Computed values

HSE06+rVV10 on r2SCAN+rVV10 geometries run on single zinc adatom on suspended monolayer TiS2 (1T polytype) without defects (remark: not checked against measurements) finished: through-plane migration barrier across the sheet from the landing site = 2.09 eV